Simulation summary

| crystal | space group | functional | maximum ρλ over the transport axes [×10⁻¹⁶ Ω m²] |
|---|---|---|---|
| Al$_9$CaNi$_2$ | P6/mmm, No. 191 | r2SCAN | 19.9 |
| LaMgBi3 | Pbcm | r2SCAN+rVV10 | 77.6 |
| In$_3$SnSr$_4$ | Pmm2, No. 25 | r2SCAN | 204 |
| CrMo$_5$V$_2$ | Pbam, No. 55 | r2SCAN | 13.5 |
| Pd$_2$SiY$_6$ | P-62m, No. 189 | r2SCAN | 67.3 |
| PbS$_2$Ta | P6$_3$/mmc, No. 194 | r2SCAN | 48.0 |
| Mn2Au5 | C2/m | r2SCAN | 20.4 |
| CaGa$_2$Ir$_2$ | I4/mmm, No. 139 | r2SCAN | 18.9 |